First-principles data

O_i in a melt-quenched a-InGaZnO4 model, dT/dt = -3 K/ps during the quench, at a site where it rests at charge 0 as a peroxide ion, with O bonded to Zn at 2.05 Å, In at 2.24 Å, In at 2.26 Å, and O bonded to In at 2.13 Å, In at 2.17 Å by HSE06 hybrid DFT (remark: a learned potential made the glass; not checked against measurements, and a related check on crystals missed; one site in one model; includes a lasting rearrangement of the glass) -> (0/2-) CTL above the VBM 1.71 eV
ordered inverse spinel Zn2SnO4 [P4_122], Ca incorporated on the Sn sublattice (Ca_Sn) by HSE06 hybrid DFT (remark: the host's gap may be too narrow) -> (+/0) CTL above the VBM 1.23 eV, (+/0) CTL below the CBM 2.10 eV, (0/2-) CTL above the VBM 1.45 eV, (0/2-) CTL below the CBM 1.88 eV